## LiCaRuGa3 (space group R3m, rhombohedral)
PBEsol results
density of states within about 0.4 eV of the Fermi level: 0.512 states/eV per atom
highest zone-centre vibration of the computed cell: 349.1 cm⁻¹
energy of mixing from Ca2RuGa3 and Li2RuGa3 in the R-3m structure: -1.657 meV/atom

## Au2CdGeS3Se (space group Cm, monoclinic)
HSE06 results
theoretical band gap: 1.17 eV

## Cd2ZnS2Te (space group Imm2, orthorhombic)
HSE06 results
theoretical smallest direct gap: 1.423 eV

## YInS3 (space group R3c)
PBEsol results
static permittivity: 19.1